Crystal; Space group; Method; Remark; Result; measured
tetragonal Hf2LiN4U; I4/mmm; r2SCAN; -; "largest site-resolved magnetic moment 1.01 μ_B; μ_0M 0.00 T; abs((N_↑ − N_↓)/(N_↑ + N_↓)) at E_F 0.0 %; lowest energy among non-FM spin configurations, referenced to FM -47 meV per magnetic atom"; -
orthorhombic Cl5Mn4N; C222; r²SCAN+U+rVV10; -; "largest site-resolved magnetic moment 3.89 μ_B; μ_0M 0.00 T; lowest energy among non-FM spin configurations, referenced to FM -130 meV per magnetic atom"; -
tetragonal F3Ti; I4_1; r²SCAN+U; -; "largest site-resolved magnetic moment 0.71 μ_B; μ_0M 0.00 T; lowest energy among non-FM spin configurations, referenced to FM -1 meV per magnetic atom"; -
orthorhombic BBiMnO4; Pnma; r²SCAN+U; -; "largest site-resolved magnetic moment 4.16 μ_B; μ_0M 0.00 T; lowest energy among non-FM spin configurations, referenced to FM -21.5 meV per magnetic atom"; -
TiCuBe; Imma; r2SCAN; -; "largest site-resolved magnetic moment 0.98 μ_B; μ_0M 0.45 T; abs((N_↑ − N_↓)/(N_↑ + N_↓)) at E_F 11 %; lowest energy among non-FM spin configurations, referenced to FM 60 meV per magnetic atom"; -
tetragonal Mn2O7Sr3; I4/mmm; PBE; -; "largest site-resolved magnetic moment 2.28 μ_B; μ_0M 0.00 T; lowest energy among non-FM spin configurations, referenced to FM -116 meV per magnetic atom"; -
tetragonal MnO; P4_2/mnm; r2SCAN; -; "largest site-resolved magnetic moment 3.87 μ_B; μ_0M 0.00 T; lowest energy among non-FM spin configurations, referenced to FM -199 meV per magnetic atom"; MnO (Fm-3m): ordered moment 4.8 μB (for Mn)
cubic O3TlU; Pm-3m; r2SCAN; -; "largest site-resolved magnetic moment 0.92 μ_B; μ_0M 0.00 T; lowest energy among non-FM spin configurations, referenced to FM -14 meV per magnetic atom"; -
tetragonal Cl4FeMo; I4/m; r²SCAN+U+rVV10; -; "largest site-resolved magnetic moment 3.52 μ_B; μ_0M 0.00 T"; -
orthorhombic NiTa4Te4; Ibam; r²SCAN+rVV10; the magnetic order is undecided; "largest site-resolved magnetic moment 0.24 μ_B; μ_0M 0.00 T; abs((N_↑ − N_↓)/(N_↑ + N_↓)) at E_F 0.0 %; lowest energy among non-FM spin configurations, referenced to FM -1 meV per magnetic atom"; -
AlCrO3; R3c; PBE; -; "largest site-resolved magnetic moment 2.42 μ_B; μ_0M 0.75 T; lowest energy among non-FM spin configurations, referenced to FM 10.6 meV per magnetic atom"; -
cubic Mn7O12Y; Im-3; r2SCAN; -; "largest site-resolved magnetic moment 3.43 μ_B; μ_0M 1.61 T; abs((N_↑ − N_↓)/(N_↑ + N_↓)) at E_F 100 %; lowest energy among non-FM spin configurations, referenced to FM 6 meV per magnetic atom"; -